Computed values

## monoclinic HfO2 (space group P21/c), S on O's site next to interstitial Li
DFT-HSE06 results
remark: S_O–Li_i(+7) may not be converged; S_O–Li_i(+5) may not be converged; the host may rearrange around S_O–Li_i(+7); a level of S_O–Li_i may be missing
transition level above valence band (+7/+5): 0.68 eV
transition level below conduction band (+7/+5): 5.00 eV

## rock salt titanium monocarbide (space group Fm-3m), dilute solid solution of tungsten
DFT-r2SCAN results
remark: it replaces Ti
heat of solution at saturation: -0.31 eV
change of volume: -0.3 Å³ per solute atom